Calculated properties

Within EAM (force field), MoAl5 (space group P6322) is found to have an energy per atom referenced to the P321 structure of 0.00 meV per atom.
NbSi$_{3}$C$_{4}$ (space group Amm2) (at p = 6 GPa) was studied in GFN1-xTB (tight binding), where its V/N equals 12 Å³ per atom.